HSE06 on r2SCAN geometries gives an O atom (bonded to 1 In, 1 Ga and 1 Zn; to 1 In, 1 Ga and 2 Zn without the defect; 3.99 Å from the defect) at interstitial H (charge +1; as a hydroxyl; nearest metals In at 2.6 Å, Ga at 2.6 Å, In at 3.0 Å, Ga at 3.0 Å and Zn at 3.5 Å) in amorphous InGaZnO4 of low density (5.53 g/cm³) (remark: such values missed their lab check; a learned potential made the glass; includes a lasting rearrangement of the glass) a C_Q (e²qQ/h) of ¹⁷O of 3.13 MHz.